Calculated properties

Mn2Ti in No. 227, two-up, two-down spin sequence by WC → calculated band-gap energy 0.00 eV
VCr2CdO6 in No. 146, R3 ordering, 75% unlike pairs by r²SCAN (remark: doubtful: the run may have ended in a false, metastable or unconverged electronic or spin state) → calculated band-gap energy 0.00 eV
Ti2Bi in I4/mmm by LDA → calculated band-gap energy 0.00 eV
Ni2Ca3Sr2 in No. 12, constrained to the Sr2Ca3Pt2 lattice by LDA → calculated band-gap energy 0.00 eV
LuC2 in No. 12 by PBEsol → calculated band-gap energy 0.00 eV [measured: LuC2 (I4/mmm): band gap 0 eV (a metal, no gap)]
C2H6Hg in No. 14, pressurized to 1 GPa by r2SCAN+rVV10 → calculated band-gap energy 4.54 eV
Mn2GeBr6 in P-31c by revM06 → calculated band-gap energy 5.62 eV
BiAg8Ca2Sb in No. 115, [100]–[001] shear strain: +4.5% by LDA → calculated band-gap energy 0.00 eV